Computed values

We ran r²SCAN+rVV10 on a bilayer of GaSe-type GaInS2 (S-In-Ga-S from the bottom) on PtSe2 with its upper layer shifted 5/12 of the cell's long diagonal from AbC CaaC stacking (letters from the bottom, anions uppercase, strained to a common lattice, AbC AbbA reached at 1/3) (remark: not checked against measurements) and found that its energy relative to AbC AbbA stacking is 8.71 meV per unit cell, its interlayer distance between facing atomic planes is 3.154 angstrom and its potential step (top vacuum minus bottom vacuum) is 485.5 mV.